Computed values

Task: estimate the PBE0-D3(BJ) result for the gas-phase reaction GaH2(NiPr2) → GaH2 + NiPr2.
Answer: interatomic distance from gallium to the nitrogen atom of the leaving ligand in the reactant 1.814 Å, cumulative Wiberg-Mayer bond order of the leaving ligand to the remaining fragment 1.10, compliance-based force constant of the bond that breaks 365 N/m, Bader charge of the leaving ligand in the reactant -0.51 e and non-ZPE-corrected dissociation energy to fragments in their unrelaxed geometries 349 kJ/mol